Computed values

Compound  System  Functional  Remark  Result
reaction Ru(acac)2(CO)* → Ru(acac)(CO)* + acac* on Ru(0001)  acac: acetylacetonate  r2SCAN+rVV10//rev-vdW-DF2  this method puts whole depositions too far uphill  ΔE$_{r}$ (each adsorbed species calculated separately) 0.02 eV
free-standing (101) slab of polar orthorhombic (Pca21) Hf$_{0.5}$Zr$_{0.5}$O$_{2}$ with 6 cation layers  polar axis c, Hf and Zr in alternate planes, with 3 H2O taken up on each face and 1 × (H⁺ taken off on the positive face and H⁺ added on the negative face) per 37 Å² cell  one-shot HSE06 on r2SCAN+rVV10 orbitals and geometries  this method missed its lab check; sensitive to the arrangement of H; the k-mesh can miss a band edge  bulk-referenced ionization potential of the positively polarized surface 7.55 eV; bulk-referenced ionization potential of the negatively polarized surface 6.29 eV
gas-phase dissociative electron attachment e⁻ + TaMeCl → TaCl + CH3⁻  -  B2GP-PLYP-D3(BJ)//ωB97X-D3(BJ)  not checked against measurements; includes a large, rough spin-orbit shift; a ground state's spin is unsure; spin-contaminated  0 K thermochemical limit for the reaction 3.06 eV
breakdown of SiH$_{3}$CH$_{3}$ already adsorbed on Si/Ti-terminated Ti$_{5}$Si$_{3}$(0001) into CH$_{3}$* and SiH$_{3}$*  -  harmonic transition-state theory on RPBE//rev-vdW-DF2  its magnetic state may differ from rev-vdW-DF2's; the program warned about an electronic state; it probably has a faster way to split  log10 of the forward rate constant in s⁻¹ at 200 °C -0.2; log10 of the forward rate constant in s⁻¹ at 300 °C 2.1; log10 of the forward rate constant in s⁻¹ at 400 °C 3.8; base-10 logarithm of the per-site reverse rate constant in s⁻¹ at 300 °C and unit coverages 0.0
neutral Si atom interacting with a neutral Sn atom in vacuum  lowest electronic state found, classical scattering by the repulsive part of the potential, by centre-of-mass energy  scalar-relativistic Hartree-Fock  not checked against measurements  diffusion cross-section Q⁽¹⁾ at E = 100 eV 3.93 Å²; diffusion cross-section Q⁽¹⁾ at E = 300 eV 2.37 Å²; diffusion cross-section Q⁽¹⁾ at E = 1000 eV 1.23 Å²
bare W(110)  bis(ethylbenzene)molybdenum adsorbed on a full inhibitor layer of butanethiol (bound by BuSH → C4H9* + S* + ½ H2; 2.7 per nm²), 1.48 nm² cell  r2SCAN+rVV10  not checked against measurements; a structure isn't fully relaxed  adsorption energy of the intact molecule, negative when bound -0.96 eV
SiMe3(OMe) adsorbed on dried amorphous SiO2, with strained, exposed Si and 1.4 free OH per nm²  coverage 0.69 per nm², intact  CCSD(T)-corrected RPA+rSE//r2SCAN+rVV10  not checked against measurements; one small patch, and a learned potential made the glass; the surface is metastable, as it has a lower form  adsorption energy, defined as E(adsorbate/surface) − E(surface) − E(free adsorbate) -1.47 eV
InGaZnO$_{4}$ in a low-density amorphous state at 5.24 g/cm³  O atom (bonded to 1 In, 1 Ga and 1 Zn; 3.00 Å from the defect) at an O vacancy (charge +2; the missing O was bonded to 1 In, 1 Ga and 2 Zn; nearest metals In at 2.3 Å, Zn at 2.4 Å, Zn at 2.5 Å, Ga at 2.8 Å and Zn at 3.4 Å)  DFT-r2SCAN  not checked against measurements; a learned potential made the glass; without the cell's charged background, about 0.2 eV higher per unit of positive charge; with the core hole its sign may differ  ΔE$_{B}$(O 1s, initial state) with respect to the pristine-film O average 0.32 eV; change in the atom's initial-state O 1s binding energy on introducing the defect 0.46 eV